Crystal	Space group	Functional	Remark	Energy of mixing from Cu2Ga2SeTe3 and Cu2Al2SeTe3 in the Cm structure [meV/atom]
Al₃Cu₄GaSe₂Te₆	P1, no. 1	BLYP+D3	doubtful: it includes the strain energy of another functional's geometry	-0.424